| compound | symmetry | theory | remark | static k value |
|---|---|---|---|---|
| Ti₂CO₂ | I4̄m2 | PBE+D3(BJ) | doubtful | 19.2 |